Calculated properties

## Na2AgRhCl6 (sodium silver rhodium chloride) (space group Fm-3m, #225)
HSE06 hybrid DFT results
ΔEf: -1.10 eV/atom

## FeCo2PtN (space group P4/mmm), -1% biaxial strain in the (001) plane
r2SCAN-L results
total magnetic moment per atom: 1.23 μB/atom

## LaTaN2O (space group P3_221, #154)
HSE06 hybrid DFT results
ΔEf: -2.12 eV/atom

## NbWB2 (niobium tungsten boride) (space group P-1, #2)
PET-OMAD-S (machine-learned potential) results
total-energy difference E − E(ordered Amm2): 4.380 meV atom⁻¹

## Ca2NdRuO6 (calcium neodymium ruthenium oxide) (space group Fm-3m, #225)
PBEsol+SOC results
remark: doubtful
near-Fermi-level density of states (DOS, window half-width ≈ 0.2 eV): 0.752 states/eV per atom
maximum site-projected spin moment: 2.060 μ_B
maximum absolute local orbital moment: 1.459 μ_B

## LiAg2NbSe4 (space group P-42m)
r2SCAN meta-GGA results
Voigt–Reuss–Hill shear modulus: 8.21 GPa
VRH Young's modulus: 21.16 GPa
single-crystal elastic constant C11: 47.15 GPa
single-crystal elastic constant C12: 8.45 GPa
single-crystal elastic constant C13: 4.18 GPa

## Ga3Al4As4Sb3 (space group R3m, #160)
SG4 results
orientationally averaged effective hole mass (harmonic average): 0.125 m_0

## RbFeGaF6 (rubidium iron gallium fluoride) (space group P312, #149), +3.6% shear, axes [0001] and [1-100]
PBE0 results
maximum site-projected spin moment: 3.634 μ_B

## Be2Ge (beryllium germanide) (space group Fm-3m, #225)
rMS-RPBEl results
calculated band-gap energy: 0.00 eV

## Ti4InN2S (space group P-6m2, #187), -1.2% isotropic strain within the (11-20) plane
PET-OMat-S (machine-learned potential) results
energy difference ΔE with respect to the unstrained lattice: 3.799 meV atom⁻¹
avg. in-plane stress (+ = tension): -3.899 GPa

## BaScLiTe3 (barium scandium lithium telluride) (space group P2_1/m, #11)
WC results
calculated smallest valence-to-conduction band gap at the same k-point: 0.619 eV

## Al8N4AsP3 (space group Cm, #8), +0.75% strain applied along the [010] axis
r2SCAN meta-GGA results
energy difference ΔE with respect to the unstrained lattice: 0.512 meV atom⁻¹
uniaxial stress (tension positive): 1.521 GPa

## CsTiS2 (cesium titanium sulfide) (space group R3m, #160)
r2SCAN+rVV10 results
average volume per atom: 23.3 Å³ per atom

## C4H3N3 (space group Pc)
DFT-LDA results
remark: doubtful: it includes the strain energy of another functional's geometry
ΔEf: -0.08 eV/atom

## Y2Ru6Al3B (space group P-6m2)
HSE06 hybrid DFT results
remark: doubtful: it relaxed to a cell whose proportions differ from the given one's by over 8%
calculated band-gap energy: 0.00 eV

## intermetallic K4CdZnSn2 (space group C2/m, #12)
optB86b-vdW results
remark: doubtful: the gap is so narrow that the bands may be crossed or inverted
calculated smallest valence-to-conduction band gap at the same k-point: 0.466 eV